Simulation summary

crystal & symmetry & case & theory & remark & specific surface energy [J/m^2] \\
\hline
(010)-oriented monoclinic intermetallic Y$_{3}$RhNi surface & P2$_{1}$/m & film 7.9 angstroms in thickness & HSE06 & doubtful: it includes the strain energy of another functional's geometry & 1.14 \\
(110)-oriented tetragonal intermetallic La$_{3}$Cu surface & P4/mmm & film 10.3 angstroms in thickness & LDA & doubtful: it includes the strain energy of another functional's geometry & 0.88 \\
tetragonal yttrium hafnium phosphide (Y$_{2}$HfP$_{3}$) & I4/mmm & (001) facet, film 16.3 angstroms in thickness & r2SCAN+SOC & doubtful: it includes the strain energy of another functional's geometry & 0.82 \\
(110)-oriented tetragonal intermetallic WIr$_{5}$Al$_{4}$ surface & P4/mmm & film 8.2 angstroms in thickness & PET-OMat-S (machine-learned potential) & - & 2.21 \\
(101)-oriented tetragonal NaPoSe$_{2}$ surface & I4$_{1}$/amd & film 10.7 angstroms in thickness & LDA & doubtful: it includes the strain energy of another functional's geometry & 0.35 \\
(11$\bar{2}$0)-oriented hexagonal intermetallic MoRu$_{7}$ surface & P$\bar{6}$m2 & film 4.1 angstroms in thickness & PET-MAD-S 1.6 (machine-learned potential) & - & 3.19 \\
NaCa3Bi2H & Immm & (100) surface, 6.9 Å film & HISS+SOC & doubtful: it includes the strain energy of another functional's geometry & 0.92 \\
ScNbP & Pnma & (010) surface, 7.1 Å film & HSE06 & doubtful: it includes the strain energy of another functional's geometry & 2.23 \\
(110)-oriented tetragonal intermetallic VPtGa surface & I4mm & film 9.8 angstroms in thickness & PBEsol & - & 1.97 \\
(010)-oriented orthorhombic intermetallic Pt$_{3}$Ni$_{4}$ surface & Immm & film 3.6 angstroms in thickness & MACE-MPA-0 (machine-learned potential) & - & 1.93 \\
(110)-oriented orthorhombic intermetallic YSc$_{4}$Hf surface & Amm2 & film 8.3 angstroms in thickness & r2SCAN & doubtful: it includes the strain energy of another functional's geometry & 1.44 \\
orthorhombic palladium chromium oxide (PdCrO$_{4}$) & Cmmm & (100) facet, film 9.4 angstroms in thickness & PET-OMat-S (machine-learned potential) & - & 0.79 \\
tetragonal calcium titanium iridium germanide (CaTiIr$_{2}$Ge) & I$\bar{4}$m2 & (100) facet, film 4.0 angstroms in thickness & LDA & doubtful: it includes the strain energy of another functional's geometry & 1.62 \\
BaSr4O5 & C2/m & (010) surface, 7.3 Å film & HSE06 & - & 1.03 \\
LaAu2ZnGa & I-4m2 & (100) surface, 6.5 Å film & HSE06 & doubtful: it includes the strain energy of another functional's geometry & 1.07 \\
Sn2Se3 & R-3c & (0001) surface, 9.7 Å film & r2SCAN & - & 0.11 \\